{"compound": "NbMoRhIr", "space_group": "Pmmm, orthorhombic", "method": "DFT-r2SCAN", "formation energy from the elements [eV atom⁻¹]": -0.40}
{"compound": "MgScGaO4", "space_group": "Imma", "method": "DFT-r2SCAN", "elastic stiffness C11 [GPa]": 306, "elastic stiffness C12 [GPa]": 94.8, "elastic stiffness C13 [GPa]": 133, "elastic stiffness C22 [GPa]": 333, "elastic stiffness C23 [GPa]": 129, "elastic stiffness C33 [GPa]": 273}
{"compound": "Ca2ScRh7As3", "space_group": "I-4m2, tetragonal", "method": "DFT-r2SCAN", "unscreened Drude plasma energy [eV]": 3.27, "minimum unscreened plasma energy over polarizations [eV]": 2.55, "position of the lowest plasmon resonance [eV]": 13.01, "Q_LSP (−ε′/ε″) at 633 nm": 0.27, "solar absorptance at zero transmittance [%]": 39, "visible transmittance T_vis at a film thickness of 10 nm [%]": 27}
{"compound": "S2Cl2", "space_group": "Fdd2, orthorhombic", "method": "r²SCAN+rVV10", "3p-projected electron count per S site in the occupied bands": 3.8, "3p-projected electron count per Cl site in the occupied bands": 5.2, "DOS-weighted average of E − E_VBM over occupied Cl 3p states [eV]": -2.49}
{"compound": "C18H15N5O", "space_group": "P-1", "method": "r²SCAN+rVV10", "2p-projected electron count per N site in the occupied bands": 3.6, "DOS-weighted average of E − E_VBM over occupied N 2p states [eV]": -4.25}
{"compound": "YbIrSi", "space_group": "Pnma", "method": "DFT-r2SCAN", "σ_abs/V for a small spherical nanoparticle in water at λ = 400–700 nm [μm²/μm³]": 16, "σ_abs/V for a small spherical nanoparticle in water at λ = 700–1350 nm [μm²/μm³]": 6.2}
{"compound": "Ba2MgPd4As3", "space_group": "P-4m2, tetragonal", "method": "DFT-r2SCAN", "formation energy from the elements [eV atom⁻¹]": -0.82}
{"compound": "C10H7F3O3", "space_group": "P-1, triclinic", "method": "DFT-HSE06", "calculated minimum direct band gap [eV]": 3.77, "calculated SOC-corrected band gap [eV]": 3.77}